DFT results

| compound | space group | system | theory | remark | result |
|---|---|---|---|---|---|
| wz-Al0.83Sc0.17N with a cation-site Gd concentration of 12.5% | - | zero external stress, single Al34Sc8Gd6N48 SQS cell, lowest-lying free (unconstrained) switching path found, 48-f.u. cell | DFT (LDA) | not checked against measurements | polarization switching barrier 48.2 meV per formula unit |
| (110) surface of silicon with every outermost atom terminated by a single hydrogen atom | - | etch step (*Si)(*SiH)2SiH + H(g) → (*SiH)2SiH2 + *Si• (H• breaking the Si-Si back bond), 1.25 nm² surface cell | r²SCAN+rVV10 | - | Δμz per cell (surface with adsorbed products − initial surface, z pointing out of the surface) -0.03 e Å |
| gas-phase reaction Hf(OMe)4(NH2Me) → Hf(OMe)4 + MeNH2 | - | - | a collision-limit estimate on CCSD(T)//PBE0-D3(BJ) | not checked against measurements | upper-limit estimate of log10(k∞ / s⁻¹) at T = 200 °C 9.6; upper-limit estimate of log10(k∞ / s⁻¹) at T = 300 °C 10.9; upper-limit estimate of log10(k∞ / s⁻¹) at T = 400 °C 11.8 |
| bare Co(0001) | - | tetrakis(dimethylamido)hafnium adsorbed on a full inhibitor layer of acetylacetone (enol) (bound by Hacac → C5H7O2* + ½ H2; 2.7 per nm²), 1.47 nm² cell, gas at 10 Pa | transition-state theory on optB88-vdW//r²SCAN+rVV10 | not checked against measurements; with estimated vibrations | base-10 logarithm of the equilibrium fractional coverage of the intact adsorbate at 250 °C, without reactions -7.4 |
| an O vacancy near the interface of monoclinic HfO2(001) on amorphous SiO2 | - | 6.2 Å into the amorphous SiO2 from interface 1, at a site bonded to 2 Si | DFT-r2SCAN | one site in one model; a metastable level in HSE06; includes a wider rearrangement of the stack; not converged with the cell's size; the same calculation in HSE06 missed its lab check | defect level (+2/+1) measured from the valence band edge of monoclinic HfO2 2.39 eV |
| decomposition of surface-bound CH3C(O)O to surface-bound CH2C(O)O and hydrogen adatom on Ni(111) | - | - | harmonic transition-state theory on RPBE//rev-vdW-DF2 | - | log10 of the forward rate coefficient in s⁻¹ at 200 °C -3.9; log10 of the forward rate coefficient in s⁻¹ at 300 °C -1.1; log10 of the forward rate coefficient in s⁻¹ at 400 °C 0.8; log₁₀(k_−1/s⁻¹), reverse step, per site with θ = 1 for each reacting adsorbate, T = 300 °C 9.3 |
| HfO2 | #29 | Br-on-O substitution, site 4a, local environment Hf: 3, O: 1, mean bond length at the site 2.21 Å | DFT-r2SCAN | this charge state isn't settled | Bader charge of the Br atom in charge state -1 -0.61 e; Bader charge of the Br atom in charge state -2 -0.63 e; Bader charge of the Br atom in charge state -3 -0.62 e; Bader charge of the Br atom in charge state -4 -0.65 e; Bader charge of the Br atom in charge state -5 -0.68 e |
| Mo(321) slab with a SiF adsorbate layer | - | surface cell area 1.11 nm² | optB88-vdW//rev-vdW-DF2 | - | average formation energy ΔE_form per adsorbed species at 0.9 adsorbates/nm², with gaseous HF, SiH4 and H2 as references -2.91 eV; average formation energy ΔE_form per adsorbed species at 3.6 adsorbates/nm², with gaseous HF, SiH4 and H2 as references -2.78 eV; average formation energy ΔE_form per adsorbed species at 5.4 adsorbates/nm², with gaseous HF, SiH4 and H2 as references -2.70 eV; average formation energy ΔE_form per adsorbed species at 7.2 adsorbates/nm², with gaseous HF, SiH4 and H2 as references -2.57 eV; average formation energy ΔE_form per adsorbed species at 9.0 adsorbates/nm², with gaseous HF, SiH4 and H2 as references -2.48 eV; average formation energy ΔE_form per adsorbed species at 10.8 adsorbates/nm², with gaseous HF, SiH4 and H2 as references -2.39 eV |
| free-standing (001) slab of polar orthorhombic (Pca21) ZrO2 with 3 cation layers | - | P along c, 1 F⁻ adsorbed on the P+ surface and 1 F substituting for O on the P− surface per 27 Å² | r²SCAN+rVV10 | not checked against measurements | specific surface energy (mean of both faces, relative to the crystal and free HF and H2O at 0 K) 1.2 J m⁻²; energy measured from bulk monoclinic (P21/c) and reservoirs of free HF and H2O at 0 K 691.8 meV per cation; parent bulk phase energy with the monoclinic (P21/c) bulk set to zero 34.8 meV per cation; E_vac at the face with positive polarisation charge referenced to E_vac at the face with negative polarisation charge -1.38 eV |
| single gas-phase pair of neutral Fe and Br atoms | - | lowest-lying state found, classical elastic scattering, repulsive part of the interaction, vs. relative kinetic energy | scalar-relativistic PBE0 | not checked against measurements | transport cross section at 100 eV 3.76 Å²; transport cross section at 300 eV 2.36 Å²; transport cross section at 1000 eV 1.27 Å²; transport cross section at 3000 eV 0.634 Å² |
| perovskite SrTiO3 with 1 Zn_Ti and 2 Ta_Ti substitutions in 4 formula units | - | lowest-energy config. found, stress = 0, SG P1, pseudocubic a ≤ b ≤ c, single domain, 0 K, const. strain | r²SCAN+rVV10 with PBEsol's Born charges and ε∞ | this method missed its lab check; a very soft mode makes the permittivity uncertain along one axis; functionals disagree over twofold along one direction; functionals disagree on whether it's polar; the cell is polar, so this may be a frozen ferroelectric's response; omits the quantum motion that keeps real SrTiO3 non-polar | average static permittivity ⟨εs⟩ 720; static dielectric constant along a 1140; b-axis static k value 290; static dielectric constant along c 740 |
| cleavage of chlorine from surface-bound Ta(CH3)2Cl2, with Ta(CH3)2Cl and Cl both staying adsorbed, on Al3Ta(110) terminated by aluminum | - | - | RPBE//rev-vdW-DF2 | this method puts whole depositions too far uphill | reaction energy relative to isolated adsorbed species, without coadsorbate interactions 0.13 eV |
| pristine Cu(111) | - | reaction AlMe3 → C3H8Al* + H* (by C-H scission; AlMe3 = trimethylaluminium) at a full inhibitor layer of butanethiol (bound by BuSH → C4H9S* + ½ H2; 6.1 per nm²), less one molecule per cell,, 1.48 nm² slab cell, gas phase at 10 Pa | transition-state theory on optB88-vdW//r²SCAN+rVV10 | not checked against measurements; an unconfirmed saddle; with estimated vibrations | Arrhenius activation energy of the surface reaction starting from the adsorbed state at 250 °C 1.26 eV; log10[k(250 °C)/s⁻¹] for the adsorbed precursor state reacting 0.8; log10 of the backward rate constant (s⁻¹) at 250 °C 5.3; log10 of the reactive sticking probability at 250 °C -11.3 |
| GaPt3 | #140 | r²SCAN geometry | DFT-r2SCAN | the lattice has imaginary phonons at 295 K in one or more functionals | ρλ along the a axis at constant λ 12.2 ×10⁻¹⁶ Ω m²; product of bulk resistivity and electron mean free path for current along c, with constant mean free path 15.3 ×10⁻¹⁶ Ω m²; ρλ product (constant mean free path, from the direction-averaged conductivity) 13.1 ×10⁻¹⁶ Ω m² |
| the gas-phase dissociation SbHMe⁻ → SbMe⁻ + H | - | - | ωB97M-V//ωB97X-D3(BJ) | not checked against measurements | energy of dissociation at 0 K 2.69 eV |
| amorphous InGaZnO_x (In/Ga/Zn molar ratio 4/1/1) | - | In atom (bonded to 5 O; 3.96 Å from the defect) at interstitial H (charge -1; as H on metal; nearest metals In at 1.7 Å, In at 2.1 Å, In at 3.1 Å, Ga at 3.2 Å and Ga at 3.4 Å) | DFT-r2SCAN | not checked against measurements; a learned potential made the glass; usually not the lowest form at this charge; without the cell's charged background, about 0.2 eV higher per unit of positive charge; with the core hole its sign may differ | initial-state contribution to the In 1s binding energy shift from the average over In atoms in the defect-free film 0.22 eV; defect-induced initial-state shift in the In 1s binding energy of the same atom -0.11 eV |